a-TiO2, reaction Ti-O + H2 → Ti-H + H-O of one molecule with one Ti-O bond, at one 1.92 Å bond picked as typical, with the attacked Ti bonded to 6 O, and the leaving O to 3 Ti at angles of 102° and 160° to the bond, in the product by r²SCAN+rVV10 (remark: a learned potential made the glass; other bonds change too; reducing the cations instead may be far more favourable; the attacked bond doesn't fully break) -> distance of the departing oxygen atom from the attacked titanium atom 2.12 Å, Ti(attacked)–H(attacking, from the molecule) distance 1.77 Å, attacking hydrogen–transferred hydrogen separation 1.98 Å, leaving O–transferred H separation 0.99 Å
a-SrTiO3, reaction Ti-O + H2O → Ti-OH + H-O of one molecule with one Ti-O bond, at one 1.78 Å bond picked as typical, with the attacked Ti bonded to 4 O, and the leaving O to 1 Ti and 3 Sr at angles of 99°, 108° and 133° to the bond, with the molecule beside it, before it reacts by r²SCAN+rVV10 (remark: a learned potential made the glass; other bonds change too) -> distance of the departing oxygen atom from the attacked titanium atom 1.77 Å, internuclear distance r between the attacked titanium and the oxygen of the attacking molecule 3.73 Å, r(O_mol···H_transferred) 1.01 Å, leaving O–transferred H separation 2.94 Å